DFT results

| formula | space group | system | method | remark | result |
|---|---|---|---|---|---|
| monoclinic Ge1 Si3 Ti4 | P2/m | neutral Ge on the Si site (Ge_Si) (next to 2 Ge, 2 Si and 8 Ti), 32-atom simulation cell | SCAN | - | DOS within ~0.4 eV of E_F 0.563 states/eV per atom |
| HfTaTe4 | P-3m1 | - | PBE+D3(BJ) | - | DOS within ~0.4 eV of E_F 0.454 states/eV per atom |
| trigonal Al10 Mo1 Nb1 | P312 | neutral Al monovacancy (V_Al) (site 3 of 5), 36-atom simulation cell | PBEsol | - | DOS within ~0.4 eV of E_F 0.338 states/eV per atom |
| TiNiSi | P-62m | - | r2SCAN | - | DOS within ~0.4 eV of E_F 0.479 states/eV per atom |
| rhombohedral AgSnSe₂ (silver tin diselenide) | R-3m | - | PBEsol | - | DOS within ~0.4 eV of E_F 0.278 states/eV per atom |
| AgCuAs2S2 | Pmn21 | - | RPBE | - | DOS within ~0.4 eV of E_F 0.081 states/eV per atom |
| trigonal Hf5 N6 Zr1 | P-3m1 | neutral Hf monovacancy (V_Hf) (site 2 of 3), 36-atom simulation cell | PBE | - | DOS within ~0.4 eV of E_F 0.270 states/eV per atom |
| tetragonal Bi2 Na1 Sn1 | P4/mmm | - | r2SCAN | - | DOS within ~0.4 eV of E_F 0.459 states/eV per atom |
| cubic Al12 Nb1 | Im-3 | neutral Al interstitial (Alᵢ), 26-atom simulation cell | PBE | - | DOS within ~0.4 eV of E_F 0.380 states/eV per atom |
| Sn3CGe2 | P3m1 | neutral Sn vacancy (next to 1 C), 24-atom cell | PBEsol | - | DOS within ~0.4 eV of E_F 0.329 states/eV per atom |
| PtNi3Ge2Si2 | Amm2 | Sb substituting for Ge (6-fold site), 25% Sb | PBE | - | DOS within ~0.4 eV of E_F 0.386 states/eV per atom |
| cubic AcH₂ (actinium dihydride) | Fm-3m | - | optB88-vdW | - | DOS within ~0.4 eV of E_F 0.296 states/eV per atom |
| trigonal Cl1 Nb2 S5 Se2 Sn2 | P3m1 | middle pair | PBE+D3(BJ) | - | DOS within ~0.4 eV of E_F 0.291 states/eV per atom |
| trigonal Co3 Fe1 Ni3 Pd2 | P31m | - | optB88-vdW | - | DOS within ~0.4 eV of E_F 1.109 states/eV per atom; spin polarization around the Fermi energy -60.44 %; largest on-site spin moment 2.713 Bohr magnetons |
| orthorhombic platinum silicide | - | - | PBE | - | DOS within ~0.4 eV of E_F 0.240 states/eV per atom |
| trigonal Mo1 S2 Ta1 Te2 | P3m1 | - | LDA | doubtful | DOS within ~0.4 eV of E_F 0.457 states/eV per atom |
| hexagonal Ca1 La1 Sn1 | P6₃/mmc | neutral Sn on the Ca site (Sn_Ca), 36-atom simulation cell | r2SCAN | - | DOS within ~0.4 eV of E_F 0.611 states/eV per atom |
| orthorhombic Mo3 Re1 S8 | Pmm2 | Br atom occupying a S lattice site (Br_S) (site 1 of 4), doped with 3.12% bromine | r2SCAN+rVV10 | - | DOS within ~0.4 eV of E_F 0.287 states/eV per atom |